First-principles data

## reaction HfCp(NH)Cl2* + H* → HfCp(NH)Cl* + HCl* on Hf/N-terminated HfN(100)
r²SCAN+rVV10//rev-vdW-DF2 results
remark: the same calculation in rev-vdW-DF2 missed its lab check; the surface itself rearranges; freeing the products takes more than this barrier; only an estimate, as no saddle converged; a reactant or product has no intact minimum
activation barrier from the separately adsorbed reactants: 2.19 eV